According to r2SCAN on r2SCAN+rVV10 geometries, a surface Ta atom (bonded to 5 N, and to C of the adsorbate; 0.6 Å below the adsorbate-free surface's top heavy atom; one of 2 alike) beside intact adsorbed benzene on bare, distorted (100) surface of cubic TaN (surface coverage 0.65 nm⁻²) (remark: the thin slab distorts; the surface is metastable, as it has a lower form) has a Ta Bader charge (ground state) of 1.94 e, an atoms-in-molecules (AIM) charge on Ta with the core vacancy present and its charge counted of 1.42 e and a range of initial-state Ta 4f7/2 core-level shifts among like atoms (max − min) of 0.09 eV.
According to r2SCAN, an extra Ta atom in amorphous InGaZnO4 (charge +5, mean over cells) (remark: a learned potential made the glass) has a Q_Bader(Ta) at the initial minimum of the migration path of 3.04 e, a total spin magnetic moment at the initial NEB endpoint of 0.0 μ_B, a nearest-neighbor distance of Ta in the initial state of migration of 1.90 Å and a deformation energy of the glass, initial site of the hop of 10.09 eV.
According to r2SCAN on r2SCAN+rVV10 geometries, a Ta atom (in Cl4Ta; bonded to 4 Cl, and to 2 O of the surface) of reacted TaCl5 (split into Cl4Ta (on Ga and O) and Cl (on Ga)) on bare β-Ga2O3(010) (coverage 0.73 per nm²) (remark: the surface is metastable, as it has a lower form; other products may be lower; less sure, as electrons probably drifted into a level that the hole pulls down) has an atoms-in-molecules (AIM) charge on Ta with the core vacancy present and its charge counted of 2.45 e and a Bader electron gain ΔN of the adsorbate in response to core ionization (overestimates the transferred charge) of 0.64.
At the r2SCAN on r2SCAN+rVV10 geometries level, a surface Ta atom (bonded to H and 10 Ta, and to O of the adsorbate; 0.1 Å above the adsorbate-free surface's top heavy atom) beside reacted OH (split into O (on Ta) and H (on Ta)) on bare Ta(110) (coverage 0.81 per nm²) (remark: other products may be lower) shows a Ta Bader charge (ground state) of 0.56 e and an atoms-in-molecules (AIM) charge on Ta with the core vacancy present and its charge counted of -0.13 e.
At the r2SCAN on r2SCAN+rVV10 geometries level, a Ta atom (bonded to 4 N and H, and to N of the surface) of intact adsorbed Ta(NtBu)(NEt2)3 on clean (0001) surface of β-Si3N4 (surface coverage 0.67 nm⁻²) (remark: the surface is metastable, as it has a lower form) shows a Ta Bader charge (ground state) of 2.38 e, an atoms-in-molecules (AIM) charge on Ta with the core vacancy present and its charge counted of 2.12 e and a Bader electron gain ΔN of the adsorbate in response to core ionization (overestimates the transferred charge) of 0.25.
At the r2SCAN level, an interstitial metal atom, Ta, in organosilicate low-k dielectric (SiCOH) with [CH3]/[Si] = 2/3 (for q = 0, averaged over cells with only the lowest-energy site of each counted) (remark: the glass is a bond-switching model) shows a net atomic charge of Ta from Bader analysis of 2.02 e and a N↑ − N↓ of 1 μ_B.
According to r2SCAN, an additional atom of tantalum in niobium carbide (space group Fm-3m) (having replaced one Nb by kick-out, that Nb pushed off its site) has a q_Bader(Ta) of 1.97 e, a local magnetic moment on Ta of 0 μ_B, a relaxation volume of 26.5 Å^3 and a shortest Ta-C interatomic distance of 2.17 Å.